Formula; Symmetry; Case; Functional; Remark; Result
CuNi₂; P3̄m1, no. 164; -; HISS; -; "average DOS within approximately ±0.4 eV of the Fermi level 0.356 states/eV per atom; spin polarisation of the electronic states near the Fermi level -46.35 %; maximum site-projected spin moment 1.168 Bohr magnetons"
YTe₂; P4/nmm, no. 129; -; LDA; doubtful; average DOS within approximately ±0.4 eV of the Fermi level 0.179 states/eV per atom
LaNiO3; Imma; -; r2SCAN; -; average DOS within approximately ±0.4 eV of the Fermi level 0.269 states/eV per atom
PdPt₂NiV₂; Pmm2, no. 25; -; PBEsol; -; "average DOS within approximately ±0.4 eV of the Fermi level 0.786 states/eV per atom; Hill-averaged shear modulus GH 110.1 GPa; Young's modulus (Voigt–Reuss–Hill average) 288.6 GPa; highest zone-center phonon frequency of the computed cell 269.4 cm⁻¹; E_mix (ref. V₂Pt₃Pd and V₂Ni₃Pd, both Pmm2) -15.54 meV/atom; Poisson's ratio (Hill) 0.310"
RhIrMnTa; Pmmm, no. 47; -; TASK; -; "average DOS within approximately ±0.4 eV of the Fermi level 0.567 states/eV per atom; spin polarisation of the electronic states near the Fermi level -32.36 %; maximum site-projected spin moment 3.727 Bohr magnetons"
GaAl₃Au₄Mg₄; P4̄3m, no. 215; -; PBEsol; -; "average DOS within approximately ±0.4 eV of the Fermi level 0.382 states/eV per atom; highest zone-center phonon frequency of the computed cell 285.1 cm⁻¹; E_mix (ref. MgAuGa and MgAuAl, both F4̄3m) -1.130 meV/atom"
Mo2H; I41/amd; on the lattice of V2H; HSE06; -; average DOS within approximately ±0.4 eV of the Fermi level 0.526 states/eV per atom
LaCo3B2; P6/mmm; -; WC; -; average DOS within approximately ±0.4 eV of the Fermi level 0.615 states/eV per atom
TaNbCN; P31m, no. 157; -; LAK; -; average DOS within approximately ±0.4 eV of the Fermi level 0.323 states/eV per atom
MoTiCN; P6̄, no. 174; -; HSE06; -; average DOS within approximately ±0.4 eV of the Fermi level 0.341 states/eV per atom
Ga₃Rh₆Zr₂Hf; Immm, no. 71; under 2.5 GPa; r2SCAN; -; average DOS within approximately ±0.4 eV of the Fermi level 0.286 states/eV per atom
Nb₂TiZr₃N₆; C2/m, no. 12; -; r2SCAN; -; "average DOS within approximately ±0.4 eV of the Fermi level 0.389 states/eV per atom; highest zone-center phonon frequency of the computed cell 579.5 cm⁻¹; E_mix (ref. ZrNbN₂ and ZrTiN₂, both P4/mmm) -13.01 meV/atom"
InGeGaTe₃; C2, no. 5; -; LDA; -; average DOS within approximately ±0.4 eV of the Fermi level 0.387 states/eV per atom
Ni₂NbTa₃; Fmm2, no. 42; -; r2SCAN; -; "average DOS within approximately ±0.4 eV of the Fermi level 0.876 states/eV per atom; highest zone-center phonon frequency of the computed cell 340.3 cm⁻¹; E_mix (ref. Ta₂Ni and Nb₂Ni, both I4/mcm) 1.310 meV/atom"
PbSnMo; Ima2, no. 46; -; mBEEF; -; "average DOS within approximately ±0.4 eV of the Fermi level 0.490 states/eV per atom; E_mix (ref. MoSn₂ and MoPb₂, both I4/mcm) 14.25 meV/atom"
PtSn₂NbTe₈; P2/m, no. 10; -; r2SCAN+D3(BJ); -; average DOS within approximately ±0.4 eV of the Fermi level 0.504 states/eV per atom
In₂Ge₂Ga₂Te₃Se₃; Amm2, no. 38; -; WC; -; average DOS within approximately ±0.4 eV of the Fermi level 0.316 states/eV per atom
Ga₂AlCu₆Mg₃; C2/m, no. 12; -; HSE06; -; "average DOS within approximately ±0.4 eV of the Fermi level 0.208 states/eV per atom; highest zone-center phonon frequency of the computed cell 313.6 cm⁻¹; E_mix (ref. MgCu₂Ga and MgCu₂Al, both P4/mmm) 3.018 meV/atom"
AgCuNb₄; P4mm, no. 99; -; HSE06; -; "average DOS within approximately ±0.4 eV of the Fermi level 0.580 states/eV per atom; highest zone-center phonon frequency of the computed cell 250.8 cm⁻¹"
AuAgTi₄Zr₆; I4/mmm, no. 139; -; PBEsol; -; "average DOS within approximately ±0.4 eV of the Fermi level 1.130 states/eV per atom; Hill-averaged shear modulus GH 40.13 GPa; Young's modulus (Voigt–Reuss–Hill average) 107.6 GPa; C11 146.9 GPa; C12 83.14 GPa; C13 102.9 GPa"
AuRbKBr₃Cl; Pm, no. 6; -; N12; -; "average DOS within approximately ±0.4 eV of the Fermi level 0.330 states/eV per atom; E_mix (ref. Rb₂AuBr₃Cl and K₂AuBr₃Cl, both Amm2) 0.093 meV/atom"
Sn₅SiP₆; Cm, no. 8; -; LDA; -; average DOS within approximately ±0.4 eV of the Fermi level 0.108 states/eV per atom
tantalum(IV) carbide; P6̄2m, no. 189; -; HSE06; -; average DOS within approximately ±0.4 eV of the Fermi level 0.341 states/eV per atom
NiCo₂FeB₂; Fmm2, no. 42; -; AM05; -; "average DOS within approximately ±0.4 eV of the Fermi level 1.004 states/eV per atom; spin polarisation of the electronic states near the Fermi level -48.35 %; maximum site-projected spin moment 1.954 Bohr magnetons"